DFT results

Formula  Space group  Method  θ$_{D}$ from elastic constants [K]
CuAlHfTiO$_{6}$  R3, rhombohedral  DFT-PBE  474.5